Task: estimate the r2SCAN meta-GGA result for SrHfWO6 [P-31c, #163] (at 300 K).
Answer: κph ∥ a 4.3 W m-1 K-1, lattice thermal conductivity along the b axis 4.3 W m-1 K-1 and phonon thermal conductivity parallel to c 2.6 W m-1 K-1